According to PBEsol on HSE06 geometries, Pd on Ti's site in rutile TiO2 (P42/mnm) (charge +1, spin 1/2, about C1 symmetry, nucleus: Pd with 6 O at 1.94 to 1.98 Å, part of the defect, 1.94 Å from the atom with the most spin) (remark: transition-metal guests' couplings missed their lab check; a lower, rearranged state exists; the orbital term is left out, and may be large) has a Pd-105 anisotropic hf coupling b (A_parallel = a_iso + 2b) of 8.74 MHz.

At the r2SCAN on HSE06 geometries level, palladium substituting for hafnium in monoclinic hafnium(IV) oxide (charge +1, spin 1/2, about C1 symmetry, nucleus: Pd with 6 O at 1.94 to 2.11 Å, part of the defect, 2.01 Å from the atom with the most spin) (remark: transition-metal guests' couplings missed their lab check; the orbital term is left out, and may be large) shows a Pd-105 anisotropic hf coupling b (A_parallel = a_iso + 2b) of 6.11 MHz.